Ru-Ir-Co compound Ru2Ir9Co in P4/mmm, +0.5% (100) biaxial strain by GGA-PBEsol (remark: doubtful) → largest spin moment on one atom 0.656 μB
Hg2STe3Zn2 in R3m by Stillinger-Weber (force field) → shear modulus (Hill average) 18.14 GPa, Young's modulus (Hill average) 48.70 GPa, elastic constant C11 74.44 GPa, elastic constant C12 38.49 GPa, elastic constant C13 38.18 GPa, elastic constant C33 84.80 GPa
barium bismuth oxide (Ba4BiO6) in R-3c, under biaxial strain of +2.4% in the (10-10) plane, other dimensions fixed by r²SCAN → density of states within about 0.4 eV of the Fermi level 0.235 states/eV per atom, energy relative to the unstrained cell 12.35 meV/atom, mean in-plane stress, positive in tension 4.018 GPa
Ti-Ru compound Ti3Ru in Fm-3m, external pressure of 10 GPa by AM05 → calculated band gap 0.00 eV
calcium cadmium zinc silicide (CaCdZnSi2) in I-4m2 by DFT-LDA → volume 18.8 Å³ per atom
Br4I2Sn3 in P-3m1, under biaxial strain of +2% in the (0001) plane, other dimensions fixed by r2SCAN+rVV10 → mean distance to the nearest neighbour 3.059 Å, shortest distance from Br to its first shell of neighbours 3.014 Å, longest distance from Br to its first shell of neighbours 3.024 Å
hafnium niobium sulfide (HfNbS4) in P-3m1, +0.8% [1-100] uniaxial strain by rVV10 → calculated band gap 0.00 eV
Cu3S3TaTe in R3m, -1% [1-100] uniaxial strain by HSE → calculated smallest direct gap 3.122 eV, hole mass (harmonic mean over directions) 0.601 m_e, energy relative to the unstrained cell 0.491 meV/atom, uniaxial stress, positive in tension -0.512 GPa